{"compound": "tetragonal AlCa2Ga3Ir4", "space_group": "P-4m2", "system": "point defect V(Ga)^{0} (4-fold site), simulation box of 30 atoms", "method": "r²SCAN+SOC", "density of states within about 0.4 eV of the Fermi energy [states/eV per atom]": 0.466}
{"compound": "tetragonal AgPt12Zn3", "space_group": "P4/mmm", "system": "point defect V(Pt)^{0} (site 4 of 5), simulation box of 32 atoms", "method": "r2SCAN", "mean outward relaxation of the nearest neighbours around the defect [Å]": -0.045, "maximum host-atom displacement Δr_max [Å]": 0.152}
{"compound": "WP2", "space_group": "C2/m", "system": "Nb substituting for W, 1 in 12", "method": "BEEF-vdW", "density of states within about 0.4 eV of the Fermi energy [states/eV per atom]": 0.347}
{"compound": "Sr2Au3", "space_group": "Cmcm", "method": "SG4", "density of states within about 0.4 eV of the Fermi energy [states/eV per atom]": 0.417}
{"compound": "FeNiZn2", "space_group": "P4mm", "system": "neutral Fe vacancy, 32-atom cell", "method": "BEEF-vdW", "density of states within about 0.4 eV of the Fermi energy [states/eV per atom]": 0.577, "spin polarization near E_F [%]": -26.62, "net spin magnetic moment per cell [Bohr magnetons]": 19.23, "maximum local spin moment [Bohr magnetons]": 2.471}
{"compound": "tetragonal Co2PdPt", "space_group": "P4/nmm", "method": "PBEsol", "remark": "without LO-TO splitting", "highest optical phonon frequency at Γ [cm-1]": 279}
{"compound": "monoclinic S3SeTaW", "space_group": "Pm", "method": "optB88-vdW", "density of states within about 0.4 eV of the Fermi energy [states/eV per atom]": 0.462}
{"compound": "Cd3Hg2S4Te", "space_group": "Imm2", "method": "r²SCAN+D3(BJ)", "calculated largest energy gap near the Fermi level [eV]": 0.309, "calculated highest occupied to lowest unoccupied eigenvalue gap [eV]": 0.309}
{"compound": "rhombohedral Sb3Te2(11-20) surface", "space_group": "R-3m", "system": "t_film = 10.5 Å", "method": "SCAN+rVV10", "calculated E_g [eV]": 0.00}
{"compound": "monoclinic Ge2SSnTe2", "space_group": "Pm", "system": "point defect Li(Sn) (next to 3 S and 3 Te), on 1 of 4 sublattice sites", "method": "r2SCAN", "lattice parameter along the a axis [Å]": 7.958, "b-axis length [Å]": 4.078, "lattice constant c [Å]": 10.13, "change in average atomic volume [%]": -4.297}
{"compound": "trigonal Ba3PoSe2", "space_group": "P-3m1", "system": "point defect H(i)^{0}, simulation box of 24 atoms", "method": "PBEsol", "remark": "doubtful: the moment doesn't fit the electron count, so bands are partly filled on this k-mesh", "net spin magnetic moment per cell [Bohr magnetons]": 0.778, "maximum local spin moment [Bohr magnetons]": 0.248}
{"compound": "cubic AgInIrMg", "space_group": "F-43m", "method": "PET-OMAD-S (machine-learned potential)", "formation enthalpy [eV atom⁻¹]": -0.19}
{"compound": "orthorhombic AsBiS3(001) surface", "space_group": "Pnma", "system": "t_film = 19.5 Å", "method": "HSE06", "ionization potential [eV]": 5.91}
{"compound": "monoclinic AlCr2InSe6", "space_group": "Cm", "method": "HSE06", "magnetic moment [μB/atom]": 0.60}
{"compound": "monoclinic Ag2Se3Si(010) surface", "space_group": "P21/c", "system": "t_film = 10.3 Å", "method": "HISS+SOC", "calculated E_g [eV]": 2.87}
{"compound": "pyrite-type N2Si", "system": "point defect Ru(Si), on 1 of 16 sublattice sites", "method": "HSE06", "calculated largest energy gap near the Fermi level [eV]": 3.291, "calculated highest occupied to lowest unoccupied eigenvalue gap [eV]": 1.746, "net spin magnetic moment per cell [Bohr magnetons]": 2, "maximum local spin moment [Bohr magnetons]": 1.571}